Ag₃Y₆Al₂In (space group Immm), with the lattice vectors of Mg₃Y₆Al₂In
functional: r²SCAN
mean nearest-neighbour (NN) spacing: 3.180 Å
mean bond length between the Ag site and its 8 nearest neighbours: 3.212 Å

Mn₂ReFeB₄ (space group Pm)
functional: GGA-PBEsol
mean atomic volume: 9 Å^3/atom

ordered Hf₀.₅Ti₀.₅Fe₂ (space group F4̄3m)
functional: AM05
remark: doubtful
net spin moment: 1.0 μB/atom

ordered Zn₀.₅Hg₀.₅S (space group Pmn2₁), +1.5% biaxial strain in (001), no Poisson relaxation
functional: M06-2X
theoretical band-gap energy: 3.8 eV

kesterite-type copper zinc tin sulphide, -4.5% [001] uniaxial strain, lateral dimensions fixed
functional: HSE
theoretical smallest valence-to-conduction band gap at the same k-point: 1.364 eV

Sr₆AlFeO₂ (space group Fm3̄m), -1.5% [111] uniaxial strain, lateral dimensions fixed
functional: optB88-vdW+U
net spin moment: 0.2 μB/atom

BeZnSe₂ (space group R3̄m)
functional: GGA-PBEsol
frequency of the lowest Γ-point optical mode (negative values denote imaginary frequencies): -54.44 1/cm

SrCaZnBi₂ (space group Cmc2₁)
functional: PBEsol+D3(BJ)
remark: doubtful: it includes the strain energy of another functional's geometry
formation energy: -0.7 eV per atom

Fe2NiPb (space group F-43m)
functional: HSE
near-Fermi-level density of states (DOS, window half-width ≈ 0.2 eV): 0.360 states/eV per atom
spin polarisation in the vicinity of the Fermi level: -33.72 %
largest local spin magnetic moment μ_spin: 3.276 μB

MgRhSb (space group F4̄3m)
functional: PET-OMat-S (machine-learned potential)
Hill shear modulus: 32.72 GPa
E_Hill: 87.68 GPa
C11: 129.8 GPa
C12: 71.88 GPa
C44: 35.53 GPa
ν_VRH: 0.340

TiO2 (space group R3m)
functional: DFT-LDA
theoretical smallest valence-to-conduction band gap at the same k-point: 1.138 eV
experiment: TiO2 (anatase, I41/amd): smallest direct gap = 3.5 eV

V2MoRu (space group P4/mmm)
functional: GGA-PBEsol
θD from the mean sound velocity: 503.3 K

RbCdYBrCl₅ (space group P1)
functional: GGA-PBEsol
remark: doubtful
orientationally averaged effective hole mass (harmonic average): 5.753 m_0

BePb2S3 (space group Immm)
functional: r²SCAN
mean atomic volume: 22 Å^3/atom

Cs4Rb2OTe2 (space group C2/m)
functional: r²SCAN
formation energy: -1.2 eV per atom

MgLaAuGe₂ (space group I4̄m2)
functional: GGA-PBEsol
bulk modulus K: 83 GPa

Fe₆BSi₂ (space group P6̄2m)
functional: r²SCAN-L
near-Fermi-level density of states (DOS, window half-width ≈ 0.4 eV): 0.538 states/eV per atom
spin polarisation in the vicinity of the Fermi level: -42.89 %
largest local spin magnetic moment μ_spin: 2.294 μB

In5AlSb6 (space group Pmm2)
functional: BLYP
theoretical band-gap energy: 0.0 eV

LaAuAl (space group C2/m)
functional: MS-PBEl
near-Fermi-level density of states (DOS, window half-width ≈ 0.2 eV): 0.603 states/eV per atom

AuAg3 (space group I4/mmm), -2% biaxial strain in the (001) plane
functional: GGA-PBEsol
mean atomic volume: 17 Å^3/atom

Y₂Ir₂In (space group Immm), +3% equibiaxial strain in (100)
functional: MS-PBEl
mean atomic volume: 22 Å^3/atom

SrOsRuO6 (space group P312)
functional: HISS
SrRu₂O₆–SrOs₂O₆ mixing energy (P3̄1m endmembers as reference): -79.67 meV atom⁻¹

TmBi₂O₄Br (space group P4/mmm), +1.5% biaxial strain in (001), no Poisson relaxation
functional: v2-sregTM
net spin moment: 0.2 μB/atom

Hf3InN4 (space group Pm-3m)
functional: RPA@r²SCAN
formation energy: -1.2 eV per atom